DFT results

triclinic AlSn4Se6 in P1
functional: r2SCAN + spin-orbit coupling
r2SCAN gap with the coupling: 0.45 eV

K3AuSe2 in R-3c
functional: r2SCAN + spin-orbit coupling
r2SCAN gap with the coupling: 2.47 eV

C6H16FeN2O6P2 in P-1
functional: r2SCAN + spin-orbit coupling
r2SCAN gap with the coupling: 2.43 eV

CsYMo2O8 in P2/c
functional: r2SCAN + spin-orbit coupling
r2SCAN gap with the coupling: 3.94 eV